SnCd<sub>2</sub>Ag<sub>4</sub>GeS<sub>8</sub> in Pm, at 4.5 GPa / r2SCAN / d<sub>max</sub> from Ag to its first coordination shell 2.539 angstrom / volume strain ε<sub>V</sub> -6.687 %